We ran LDA on r²SCAN+rVV10 geometries on a shorted capacitor of polar (Pca21) Hf0.5Zr0.5O2 (001) between Mo(001) electrodes (8 cation planes thick, ordered alloy, bcc Mo strained to fit the film, abrupt single-domain model, polarization counted from cubic fluorite) (remark: the same calculation in HSE06 missed its lab check; the electrode is strained by up to 5.6%) and found that its electron barrier height for polarization directed away from the interface is 1.21 eV, its electron injection barrier at the electrode to which the polarization points is 1.46 eV, its hole injection barrier at the electrode from which the polarization points away is 2.78 eV and its Schottky barrier for holes Φ_Bp (P toward the contact) is 2.53 eV.
When the short-circuited TiN(111)/wz-Al0.67Sc0.33N(0001)/TiN(111) heterostructure with each electrode terminated by its N plane (film thickness 8 cation planes, less abundant cation ordered in zigzag chains, rock-salt-structured TiN strained in-plane to match the film, atomically sharp interfaces, single-domain state) is calculated with r²SCAN+rVV10 (remark: the same calculation in HSE06 missed its lab check; the electrode is strained by up to 5.6%), the electron barrier height for polarization directed away from the interface is 2.50 eV, the electron injection barrier at the electrode to which the polarization points is 2.52 eV, the hole injection barrier at the electrode from which the polarization points away is 0.77 eV and the Schottky barrier for holes Φ_Bp (P toward the contact) is 0.76 eV.
We ran spin-polarized r²SCAN+rVV10 on geometries relaxed without spin on a shorted capacitor of tetragonal (P4mm) BaTiO3 (001) between SrO-ended SrRuO3(001) electrodes (17 cation planes thick, ending in TiO2, cubic perovskite SrRuO3 strained to fit the film, abrupt single-domain model, with Al in place of all the outermost cations at its top interface, polarized toward the top interface) (remark: the same calculation in HSE06 missed its lab check; sensitive to spin) and found that its electron barrier height for polarization directed away from the interface is 1.15 eV, its electron injection barrier at the electrode to which the polarization points is 1.55 eV, its hole injection barrier at the electrode from which the polarization points away is 1.08 eV and its Schottky barrier for holes Φ_Bp (P toward the contact) is 0.68 eV.
When a wurtzite-phase Al0.67Sc0.33N(0001) layer between two platinum (111) contacts held at the same potential (8 cation planes thick, ordered alloy with zigzag chains of the rarer cation, fcc Pt strained to fit the film, abrupt single-domain model, with Si in place of all the outermost cations at its top interface, polarized away from the top interface) is calculated with spin-polarized r²SCAN+rVV10 on geometries relaxed without spin (remark: the same calculation in HSE06 missed its lab check), the electron barrier height for polarization directed away from the interface is 1.74 eV, the electron injection barrier at the electrode to which the polarization points is 2.11 eV, the hole injection barrier at the electrode from which the polarization points away is 1.44 eV and the Schottky barrier for holes Φ_Bp (P toward the contact) is 1.08 eV.
When a shorted capacitor of tetragonal (P4mm) PbTiO3 (001) between Pd(001) electrodes (17 cation planes thick, ending in TiO2, fcc Pd strained to fit the film, abrupt single-domain model) is calculated with RPBE on r²SCAN+rVV10 geometries (remark: the same calculation in HSE06 missed its lab check; carriers spilled into the film in r2SCAN+rVV10, so barriers and fields reflect a pinned band edge, not the interface), the electron barrier height for polarization directed away from the interface is 0.90 eV, the electron injection barrier at the electrode to which the polarization points is -0.12 eV, the hole injection barrier at the electrode from which the polarization points away is 0.83 eV and the Schottky barrier for holes Φ_Bp (P toward the contact) is 1.86 eV.
When a TiN(001)/P4mm-KNbO3(001)/TiN(001) capacitor under short-circuit boundary conditions (17 cation planes thick, ending in NbO2, rock-salt TiN strained to fit the film, abrupt single-domain model) is calculated with LDA on r²SCAN+rVV10 geometries (remark: the same calculation in HSE06 missed its lab check; the electrode is strained by up to 6.0%; sensitive to the k-mesh; carriers spilled into the film in r2SCAN+rVV10, so barriers and fields reflect a pinned band edge, not the interface), the electron barrier height for polarization directed away from the interface is -0.39 eV, the electron injection barrier at the electrode to which the polarization points is -0.40 eV, the hole injection barrier at the electrode from which the polarization points away is 1.91 eV and the Schottky barrier for holes Φ_Bp (P toward the contact) is 1.92 eV.
We ran r²SCAN+rVV10 on the short-circuited TaN(111)/wz-Al0.75Y0.25N(0001)/TaN(111) heterostructure with each electrode terminated by its N plane (film thickness 8 cation planes, less abundant cation ordered in zigzag chains, rock-salt-structured TaN strained in-plane to match the film, atomically sharp interfaces, single-domain state) (remark: the same calculation in HSE06 missed its lab check; the electrode is strained by up to 7.8%; an electrode reconstructed) and found that its electron barrier height for polarization directed away from the interface is 1.02 eV, its electron injection barrier at the electrode to which the polarization points is 1.33 eV, its hole injection barrier at the electrode from which the polarization points away is 2.23 eV and its Schottky barrier for holes Φ_Bp (P toward the contact) is 1.92 eV.
We ran PBEsol on r²SCAN+rVV10 geometries on the short-circuited W(110)/Pca2_1-Hf0.5Zr0.5O2(001)/W(110) heterostructure (8 cation planes thick, ordered alloy, bcc W strained to fit the film, abrupt single-domain model, polarization counted from cubic fluorite, with Ta in place of all the outermost cations and 1/2 O added for each outermost cation at its top interface, polarized away from the top interface) (remark: the same calculation in HSE06 missed its lab check) and found that its electron barrier height for polarization directed away from the interface is 1.68 eV, its electron injection barrier at the electrode to which the polarization points is 1.70 eV, its hole injection barrier at the electrode from which the polarization points away is 2.41 eV and its Schottky barrier for holes Φ_Bp (P toward the contact) is 2.39 eV.
We ran RPBE on r²SCAN+rVV10 geometries on the short-circuited MoN(0001)/Pca2_1-ZrO2(111)/MoN(0001) heterostructure with each electrode terminated by its Mo plane (thickness 6 cation planes, NiAs-structured MoN strained in plane to the ferroelectric, atomically sharp interfaces, monodomain, polarization with respect to the cubic fluorite phase) (remark: the same calculation in HSE06 missed its lab check; the film became distorted at an interface) and found that its electron barrier height for polarization directed away from the interface is 1.12 eV, its electron injection barrier at the electrode to which the polarization points is 0.93 eV, its hole injection barrier at the electrode from which the polarization points away is 2.80 eV and its Schottky barrier for holes Φ_Bp (P toward the contact) is 3.00 eV.
We ran r²SCAN+rVV10 on the short-circuited WN(0001)/Pca2_1-ZrO2(001)/WN(0001) heterostructure with each electrode terminated by its W plane (thickness 8 cation planes, NiAs-structured WN strained in plane to the ferroelectric, atomically sharp interfaces, monodomain, polarization with respect to the cubic fluorite phase) (remark: the same calculation in HSE06 missed its lab check; the electrode is strained by up to 6.8%) and found that its electron barrier height for polarization directed away from the interface is 1.96 eV, its electron injection barrier at the electrode to which the polarization points is 1.94 eV, its hole injection barrier at the electrode from which the polarization points away is 2.48 eV and its Schottky barrier for holes Φ_Bp (P toward the contact) is 2.50 eV.
When the short-circuited NbN(111)/wz-AlN(0001)/NbN(111) heterostructure with each electrode terminated by its N plane (t_FE = 8 cation layers, NbN (rock salt) strained to the FE, abrupt interfaces, single domain) is calculated with self-consistent HSE06 on r²SCAN+rVV10 geometries (remark: the same calculation in HSE06 missed its lab check; an electrode reconstructed; a hybrid is unreliable in the metal), the electron barrier height for polarization directed away from the interface is 4.66 eV, the electron injection barrier at the electrode to which the polarization points is 3.52 eV, the hole injection barrier at the electrode from which the polarization points away is 0.98 eV and the Schottky barrier for holes Φ_Bp (P toward the contact) is 2.12 eV.
When a wurtzite-phase Al0.75Sc0.25N (0001) layer between two grounded Ti-terminated TiB2 (0001) contacts (t = 8 cation layers, ordered zigzag chains of minority cations, TiB2 (AlB2 type) strained to film, monodomain, abrupt interfaces) is calculated with TASK on r²SCAN+rVV10 geometries (remark: the same calculation in HSE06 missed its lab check; the electrode is strained by up to 6.8%), the electron barrier height for polarization directed away from the interface is 1.42 eV, the electron injection barrier at the electrode to which the polarization points is 1.97 eV, the hole injection barrier at the electrode from which the polarization points away is 3.43 eV and the Schottky barrier for holes Φ_Bp (P toward the contact) is 2.88 eV.
When a (001) slab of ZrO2 in the polar orthorhombic Pca2_1 phase between the NiO2 faces of shorted LaNiO3(001) electrodes (8 cation planes thick, cubic perovskite LaNiO3 strained to fit the film, abrupt single-domain model, polarization counted from cubic fluorite) is calculated with spin-polarized r²SCAN+rVV10 on geometries relaxed without spin (remark: the same calculation in HSE06 missed its lab check; the electrode is strained by up to 5.7%; an electrode reconstructed; carriers spilled into the film in r2SCAN+rVV10, so barriers and fields reflect a pinned band edge, not the interface), the electron barrier height for polarization directed away from the interface is 4.42 eV, the electron injection barrier at the electrode to which the polarization points is 4.10 eV, the hole injection barrier at the electrode from which the polarization points away is 0.00 eV and the Schottky barrier for holes Φ_Bp (P toward the contact) is 0.32 eV.
We ran RPBE on r²SCAN+rVV10 geometries on a tetragonal P4mm BaTiO3(001) ferroelectric capacitor with Pt(001) electrodes under short-circuit boundary conditions (13 cation planes thick, ending in TiO2, fcc Pt strained to fit the film, abrupt single-domain model) (remark: the same calculation in HSE06 missed its lab check; carriers spilled into the film in r2SCAN+rVV10, so barriers and fields reflect a pinned band edge, not the interface) and found that its electron barrier height for polarization directed away from the interface is 0.19 eV, its electron injection barrier at the electrode to which the polarization points is -0.29 eV, its hole injection barrier at the electrode from which the polarization points away is 1.70 eV and its Schottky barrier for holes Φ_Bp (P toward the contact) is 2.18 eV.
When a shorted capacitor of wurtzite Al0.67Sc0.33N (0001) between C-ended TaC(111) electrodes (8 cation planes thick, ordered alloy with zigzag chains of the rarer cation, rock-salt TaC strained to fit the film, abrupt single-domain model) is calculated with LDA on r²SCAN+rVV10 geometries (remark: the same calculation in HSE06 missed its lab check), the electron barrier height for polarization directed away from the interface is 1.42 eV, the electron injection barrier at the electrode to which the polarization points is 1.77 eV, the hole injection barrier at the electrode from which the polarization points away is 1.41 eV and the Schottky barrier for holes Φ_Bp (P toward the contact) is 1.07 eV.
When a tetragonal P4mm PbTiO3(001) ferroelectric capacitor with Pt(001) electrodes under short-circuit boundary conditions (film: 17 cation layers, termination: PbO, biaxial strain: -1%, electrodes: Pt (fcc) strained to the film, model: abrupt single-domain) is calculated with r²SCAN+rVV10 (remark: the same calculation in HSE06 missed its lab check), the electron barrier height for polarization directed away from the interface is 1.40 eV, the electron injection barrier at the electrode to which the polarization points is 0.97 eV, the hole injection barrier at the electrode from which the polarization points away is 0.65 eV and the Schottky barrier for holes Φ_Bp (P toward the contact) is 1.08 eV.
When a shorted capacitor of polar (Pca21) Hf0.5Zr0.5O2 (111) between Ru(0001) electrodes (6 cation planes thick, ordered alloy, hcp Ru strained to fit the film, abrupt single-domain model, polarization counted from cubic fluorite, with Si in place of all the outermost cations at its top interface, polarized toward the top interface) is calculated with r²SCAN+rVV10 (remark: the same calculation in HSE06 missed its lab check; the film became distorted at an interface), the electron barrier height for polarization directed away from the interface is 1.85 eV, the electron injection barrier at the electrode to which the polarization points is 2.33 eV, the hole injection barrier at the electrode from which the polarization points away is 2.62 eV and the Schottky barrier for holes Φ_Bp (P toward the contact) is 2.15 eV.
We ran spin-polarized r²SCAN+rVV10 on geometries relaxed without spin on a shorted capacitor of polar (Pca21) Hf0.5Zr0.5O2 (001) between Nb-ended NbN(111) electrodes (8 cation planes thick, ordered alloy, rock-salt NbN strained to fit the film, abrupt single-domain model, polarization counted from cubic fluorite) (remark: the same calculation in HSE06 missed its lab check; an electrode reconstructed) and found that its electron barrier height for polarization directed away from the interface is 0.93 eV, its electron injection barrier at the electrode to which the polarization points is 0.33 eV, its hole injection barrier at the electrode from which the polarization points away is 3.66 eV and its Schottky barrier for holes Φ_Bp (P toward the contact) is 4.27 eV.
We ran HSE06 band edges on the r²SCAN+rVV10 line-up on the short-circuited Pt/o-Hf0.5Zr0.5O2/Pt heterostructure (polar Pca2_1 phase, all layers (111)-oriented) (6-cation-layer film, cation-ordered, fcc Pt electrodes strained to the film's lattice, monodomain, sharp interfaces, polarization referenced to the cubic fluorite phase) (remark: this method missed its lab check; an electrode reconstructed) and found that its electron barrier height for polarization directed away from the interface is 2.82 eV, its electron injection barrier at the electrode to which the polarization points is 2.83 eV, its hole injection barrier at the electrode from which the polarization points away is 2.93 eV and its Schottky barrier for holes Φ_Bp (P toward the contact) is 2.91 eV.
When a shorted capacitor of wurtzite Ga0.67Sc0.33N (0001) between Pt(111) electrodes (8 cation planes thick, ordered alloy with zigzag chains of the rarer cation, fcc Pt strained to fit the film, abrupt single-domain model) is calculated with PBEsol with a finer k-mesh on r²SCAN+rVV10 geometries (remark: the same calculation in HSE06 missed its lab check), the electron barrier height for polarization directed away from the interface is 1.85 eV, the electron injection barrier at the electrode to which the polarization points is 2.11 eV, the hole injection barrier at the electrode from which the polarization points away is 1.20 eV and the Schottky barrier for holes Φ_Bp (P toward the contact) is 0.94 eV.
We ran HSE06 band edges on the r²SCAN+rVV10 line-up on the short-circuited TiN(111)/Pca2_1-Hf0.5Zr0.5O2(001)/TiN(111) heterostructure with each electrode terminated by its Ti plane (8 cation planes thick, ordered alloy, rock-salt TiN strained to fit the film, abrupt single-domain model, polarization counted from cubic fluorite, with 1/6 O removed for each outermost cation at its top interface, polarized away from the top interface) (remark: this method missed its lab check; the film became distorted at an interface) and found that its electron barrier height for polarization directed away from the interface is 1.24 eV, its electron injection barrier at the electrode to which the polarization points is 0.93 eV, its hole injection barrier at the electrode from which the polarization points away is 4.50 eV and its Schottky barrier for holes Φ_Bp (P toward the contact) is 4.81 eV.
We ran r²SCAN+rVV10 on a shorted capacitor of tetragonal (P4mm) KNbO3 (001) between RuO2-ended SrRuO3(001) electrodes (17 cation planes thick, ending in KO, cubic perovskite SrRuO3 strained to fit the film, abrupt single-domain model) (remark: the same calculation in HSE06 missed its lab check; sensitive to spin) and found that its electron barrier height for polarization directed away from the interface is 1.20 eV, its electron injection barrier at the electrode to which the polarization points is 0.34 eV, its hole injection barrier at the electrode from which the polarization points away is 0.77 eV and its Schottky barrier for holes Φ_Bp (P toward the contact) is 1.64 eV.
We ran PBEsol with a finer k-mesh on r²SCAN+rVV10 geometries on a tetragonal P4mm BaTiO3(001) ferroelectric capacitor with Ir(001) electrodes under short-circuit boundary conditions (16 cation planes thick, ending in TiO2 below and BaO above, fcc Ir strained to fit the film, abrupt single-domain model, polarized toward the top interface) (remark: the same calculation in HSE06 missed its lab check) and found that its electron barrier height for polarization directed away from the interface is 0.31 eV, its electron injection barrier at the electrode to which the polarization points is 0.82 eV, its hole injection barrier at the electrode from which the polarization points away is 1.53 eV and its Schottky barrier for holes Φ_Bp (P toward the contact) is 1.01 eV.
We ran spin-polarized r²SCAN+rVV10 on geometries relaxed without spin on a tetragonal P4mm KNbO3(001) ferroelectric capacitor with Pt(001) electrodes under short-circuit boundary conditions (17 cation planes thick, ending in KO, fcc Pt strained to fit the film, abrupt single-domain model) (remark: the same calculation in HSE06 missed its lab check) and found that its electron barrier height for polarization directed away from the interface is 1.27 eV, its electron injection barrier at the electrode to which the polarization points is 0.40 eV, its hole injection barrier at the electrode from which the polarization points away is 0.70 eV and its Schottky barrier for holes Φ_Bp (P toward the contact) is 1.57 eV.
When a SrRuO3/t-PbTiO3 (P4mm)/SrRuO3 (001) junction with SrO-terminated electrodes at zero bias (short circuit) (17 cation planes thick, ending in TiO2, cubic perovskite SrRuO3 strained to fit the film, abrupt single-domain model, with Al in place of all the outermost cations at its top interface, polarized toward the top interface, reached by spontaneous reversal from the opposite polarity) is calculated with RPBE on r²SCAN+rVV10 geometries (remark: the same calculation in HSE06 missed its lab check; sensitive to spin; carriers spilled into the film in r2SCAN+rVV10, so barriers and fields reflect a pinned band edge, not the interface), the electron barrier height for polarization directed away from the interface is 1.73 eV, the electron injection barrier at the electrode to which the polarization points is 0.81 eV, the hole injection barrier at the electrode from which the polarization points away is 0.02 eV and the Schottky barrier for holes Φ_Bp (P toward the contact) is 0.94 eV.
When a (100)-oriented tetragonal ZrO2 film (P42/nmc) sandwiched between short-circuited titanium-terminated TiN(111) electrodes (8 cation planes thick, clamped to the polar phase's lattice, pseudocubic indices, fourfold axis in the plane along the polar phase's long axis, rock-salt TiN strained to fit the film, abrupt single-domain model) is calculated with r²SCAN+rVV10 (remark: the same calculation in HSE06 missed its lab check; a band edge is near the Fermi level in r2SCAN+rVV10, so carriers may spill into the film), the electron barrier height averaged over both interfaces is 0.29 eV and the mean VBO of the two electrode interfaces (E_F − E_V) is 4.35 eV.
We ran PBEsol on r²SCAN+rVV10 geometries on a shorted capacitor of tetragonal (P4mm) KNbO3 (001) between Rh-ended RhAl(001) electrodes (17 cation planes thick, ending in KO, CsCl-type RhAl strained to fit the film, abrupt single-domain model) (remark: the same calculation in HSE06 missed its lab check; the electrode is strained by up to 5.6%; carriers spilled into the film in r2SCAN+rVV10, so barriers and fields reflect a pinned band edge, not the interface) and found that its electron barrier height for polarization directed away from the interface is 0.69 eV, its electron injection barrier at the electrode to which the polarization points is -0.09 eV, its hole injection barrier at the electrode from which the polarization points away is 0.86 eV and its Schottky barrier for holes Φ_Bp (P toward the contact) is 1.64 eV.
We ran HSE06 band edges on the r²SCAN+rVV10 line-up on a NiAl(001)/BaTiO3(001)/NiAl(001) capacitor (P4mm film, Ni-terminated electrodes) under short-circuit boundary conditions (16 cation planes thick, ending in TiO2 below and BaO above, CsCl-type NiAl strained to fit the film, abrupt single-domain model, polarized toward the top interface) (remark: this method missed its lab check; a band edge is near the Fermi level in r2SCAN+rVV10, so carriers may spill into the film) and found that its electron barrier height for polarization directed away from the interface is 0.67 eV, its electron injection barrier at the electrode to which the polarization points is 0.64 eV, its hole injection barrier at the electrode from which the polarization points away is 2.66 eV and its Schottky barrier for holes Φ_Bp (P toward the contact) is 2.69 eV.
When the short-circuited CoSi2(111)/wz-Al0.67Sc0.33N(0001)/CoSi2(111) heterostructure with each electrode terminated by its Si plane (8 cation planes thick, ordered alloy with zigzag chains of the rarer cation, fluorite-type CoSi2 strained to fit the film, abrupt single-domain model) is calculated with PBEsol with a finer k-mesh on r²SCAN+rVV10 geometries (remark: the same calculation in HSE06 missed its lab check; an electrode reconstructed), the electron barrier height for polarization directed away from the interface is 0.70 eV, the electron injection barrier at the electrode to which the polarization points is 0.86 eV, the hole injection barrier at the electrode from which the polarization points away is 2.13 eV and the Schottky barrier for holes Φ_Bp (P toward the contact) is 1.97 eV.
We ran TASK on r²SCAN+rVV10 geometries on an IrAl(001)/PbTiO3(001)/IrAl(001) capacitor (P4mm film, Ir-terminated electrodes) under short-circuit boundary conditions (17 cation layers, TiO2-terminated, CsCl-type IrAl strained to match the film, abrupt interfaces, single domain) (remark: the same calculation in HSE06 missed its lab check; the electrode is strained by up to 8.3%; carriers spilled into the film in r2SCAN+rVV10, so barriers and fields reflect a pinned band edge, not the interface) and found that its electron barrier height for polarization directed away from the interface is 0.83 eV, its electron injection barrier at the electrode to which the polarization points is -0.26 eV, its hole injection barrier at the electrode from which the polarization points away is 1.68 eV and its Schottky barrier for holes Φ_Bp (P toward the contact) is 2.78 eV.
When the short-circuited Au/o-Hf0.5Zr0.5O2/Au heterostructure (polar Pca2_1 phase, all layers (111)-oriented) (6-cation-layer film, cation-ordered, fcc Au electrodes strained to the film's lattice, monodomain, sharp interfaces, polarization referenced to the cubic fluorite phase) is calculated with r²SCAN+rVV10 (remark: the same calculation in HSE06 missed its lab check; the electrode is strained by up to 7.2%; an electrode reconstructed), the electron barrier height for polarization directed away from the interface is 2.52 eV, the electron injection barrier at the electrode to which the polarization points is 2.16 eV, the hole injection barrier at the electrode from which the polarization points away is 2.08 eV and the Schottky barrier for holes Φ_Bp (P toward the contact) is 2.44 eV.
When a wurtzite-phase AlN (0001) layer between two grounded N-terminated MoN (0001) contacts (8 cation planes in the film, lattice mismatch taken up by straining the NiAs-type MoN, sharp-interface monodomain model) is calculated with TASK on r²SCAN+rVV10 geometries (remark: the same calculation in HSE06 missed its lab check; an electrode reconstructed), the electron barrier height for polarization directed away from the interface is 4.02 eV, the electron injection barrier at the electrode to which the polarization points is 4.93 eV, the hole injection barrier at the electrode from which the polarization points away is 2.00 eV and the Schottky barrier for holes Φ_Bp (P toward the contact) is 1.10 eV.